First-principles data

At the DFT (PBEsol) level, a Bi-for-Sn substitution (BiSn) in Ruddlesden–Popper Sn2Ba3O7 (1 in 4) shows an energy of substitution of 2.6 eV.
At the DFT (r2SCAN) level, a C-for-B substitution (CB) in hexagonal IrB (iridium monoboride) (P-6m2) (1 in 18) shows a unit-cell edge length a of 3.038 Å, a unit-cell parameter c of 2.691 Å, a ⟨d_NN⟩ (dopant site, 6-fold coordination) of 2.182 Å and a per-atom volume change ΔV/V_0 of -0.012 %.
According to DFT (r2SCAN), the (110) surface of Sc2RhZn (Fm-3m) (9.2 Å film) has a mean density of states in a window of roughly ±0.2 eV centred on E_F of 0.829 states/eV per atom.
According to rev-vdW-DF2, orthorhombic Bi4PdNi3Zr4 (Fmm2) has a mean density of states in a window of roughly ±0.4 eV centred on E_F of 0.714 states/eV per atom.
According to DFT (LDA), the (100) orthorhombic Ga2BAs2Sb surface (Imm2) (9.7 Å film) has a valence band maximum below the vacuum level of 5.2 eV.
According to r²SCAN+SOC, the (110) tetragonal Zn2ZrY surface (P4/mmm) (9.6 Å film) has a computed VBM–CBM gap of 0.0 eV.
According to MGGAC, Pb substituting for In in InGa2AlSb4 (P-4m2) (1 in 4) has a computed widest band gap in the vicinity of the Fermi level of 0.732 eV and a computed highest occupied to lowest unoccupied eigenvalue gap of 0.000 eV.
According to MS-PBEl, cubic Rh3Ru (Pm-3m) has a mean density of states in a window of roughly ±0.4 eV centred on E_F of 1.173 states/eV per atom.
According to DFT (PBEsol), a Mn-for-vanadium substitution (Mn_{V}) in rhombohedral V2TaC2 (R-3m) (1 in 14) has a mean density of states in a window of roughly ±0.4 eV centred on E_F of 0.546 states/eV per atom, a spin polarization around the Fermi energy of 3.34 %, a total magnetization of the cell of 2.32 Bohr magnetons and a largest local magnetic moment (spin contribution) of 1.818 Bohr magnetons.
At the hybrid DFT (HSE06) level, cubic TaTi3N (Pm-3m) shows a computed VBM–CBM gap of 0.0 eV.
At the hybrid DFT (HSE06) level, a Nb-for-vanadium substitution (Nb_{V}) in trigonal V2UO6 (P-31m) (25% Nb) shows a total magnetization of the cell of 8 Bohr magnetons and a largest local magnetic moment (spin contribution) of 1.512 Bohr magnetons.
According to DFT (PBEsol), a neutral Ag-on-Pd antisite (next to 2 Ag and 10 Pd) in Pd7Ag (Fm-3m) (32-atom cell, Pd-rich) has a formation energy E_f of 0.0 eV.
According to SevenNet-0 (machine-learned potential), monoclinic In4BiLa3O12 (Pm) has an E_form of -2.3 eV atom⁻¹.
At the mTASK level, cubic ordered Cs0.75Rb0.25PbBr3 (Im-3m) shows a harmonic average of the effective mass of holes over crystal directions of 0.211 mₑ.
At the r²SCAN+D4 level, BeCd3S2Te2 (R3m) shows an electron band mass of 0.15 mₑ.
At the r²SCAN+rVV10 level, a Fe-for-Bi substitution (FeBi) (7-fold site) in beta-bismuth niobate (1 in 4) shows an energy of substitution of 0.8 eV.
According to hybrid DFT (HSE06), the (110) orthorhombic SnGe2Se2Te surface (Cmc21) (11.4 Å film) has a valence band maximum below the vacuum level of 4.7 eV.
At the DFT (r2SCAN) level, orthorhombic ordered W0.5Mo1.5CuAl5 (Cmmm) shows a unit-cell edge length a of 7.513 Å, a lattice constant b of 16.43 Å and a unit-cell parameter c of 3.754 Å.
At the PBEsol+D3(BJ) level, a neutral P-on-In antisite (PIn) (site 6 of 7) in monoclinic In7P3AsSb3 (Cm) (42-atom cell, from the pure elements) (remark: doubtful: it includes the strain energy of another functional's geometry) shows a formation energy E_f of 2.2 eV.
According to DFT (r2SCAN), a neutral Ru vacancy (VRu) in tetragonal NiCo2Ru (P4/mmm) (32-atom cell) has an average outward displacement of the defect's nearest neighbors of -0.063 Å and a maximum displacement of a host atom from its unrelaxed position of 0.109 Å.
According to DFT (r2SCAN), a Ga-for-Pt substitution (GaPt) (next to 4 Pd and 8 Pt) in tetragonal PdPt6Mo (P4/mmm) (1 in 24) has an energy of substitution of -1.2 eV.
According to vdW-DF2, the (101) tetragonal NiMo4Ta5 surface (P4/mmm) (9.4 Å film) (remark: doubtful: it includes the strain energy of another functional's geometry) has a γ_surf of 2.8 J/m2.
At the v2-sregTM level, CeRh3B (Pm-3m) (remark: doubtful: the average over energy may be far from the value at the Fermi level itself, and can even change the other way) shows a mean density of states in a window of roughly ±0.4 eV centred on E_F of 2.617 states/eV per atom.
According to DFT (PBEsol), Co substituting for Cr (14-fold site) in V4MoCr3 (Pmmm) (1 in 12) has an energy of substitution of -0.5 eV.